Computed values

zinc-blende ZnS (F-43m), Sn on Zn's site, in its lowest form at each charge; r²SCAN (remark: not checked against measurements); elastic dipole P at charge 0, with P_ij = P δ_ij (positive for expansion of the host): 10.9 eV
MgO (Fm-3m), Ni on Mg's site, in its lowest form at each charge; r²SCAN (remark: the supercell may bias an open shell's anisotropy; not checked against measurements); elastic dipole P at charge 0, with P_ij = P δ_ij (positive for expansion of the host): -0.7 eV
aluminum arsenide, Te atom occupying an As lattice site (Te_{As}), most stable geometry for each charge state; HSE06 (remark: not checked against measurements); elastic dipole P at charge +1, Fermi level at the valence band maximum, with P_ij = P δ_ij (positive for expansion of the host): 5.3 eV
gallium arsenide, Mo in an interstitial position (Mo_{i}), most stable geometry for each charge state; r²SCAN; elastic dipole P at charge 0, with P_ij = P δ_ij (positive for expansion of the host): 3.6 eV
germanium, substitutional Tc dopant (Tc_{Ge}), most stable geometry for each charge state; DD-r2SCAN; elastic dipole P at charge -1, Fermi level at the valence band maximum, with P_ij = P δ_ij (positive for expansion of the host): -0.4 eV
zinc-blende InP (F-43m), Ir on In's site, in its lowest form at each charge; HSE06 (remark: the spin is unsure); elastic dipole P at charge -1, Fermi level at the valence band maximum, with P_ij = P δ_ij (positive for expansion of the host): -6.6 eV
gallium antimonide, Zn atom occupying a Ga lattice site (Zn_{Ga}), most stable geometry for each charge state; HSE06 (remark: not checked against measurements); elastic dipole P at charge -1, Fermi level at the valence band maximum, with P_ij = P δ_ij (positive for expansion of the host): -0.7 eV
niobium, substitutional Rh dopant (Rh_{Nb}); RPBE (remark: the same calculation in PBEsol missed its lab check); elastic dipole P, with P_ij = P δ_ij (positive for expansion of the host): -5.5 eV